First-principles data

With DFT-PBE, we obtain for orthorhombic DyMn$_8$As$_2$P$_3$ (space group Pmmn) a cell length a of 3.526 Å, a unit-cell edge length b of 10.89 Å and a unit-cell edge length c of 9.861 Å.
With PBE+U, we obtain for orthorhombic SrInVO$_4$ (space group Pnma) a cell length a of 9.712 Å, a unit-cell edge length b of 3.240 Å and a unit-cell edge length c of 11.40 Å.